α-calcium fluoride, (001)-plane biaxial strain: +2%, cell clamped out of plane by PBE => minimum optical phonon frequency ω$_{min}$ at the Γ point (imaginary modes negative) 203.1 1/cm
ordered Cd$_{0.5}$Zn$_{0.5}$Te (P$\bar{4}$m2) by PET-OMat-S (machine-learned potential) => minimum optical phonon frequency ω$_{min}$ at the Γ point (imaginary modes negative) 43.44 1/cm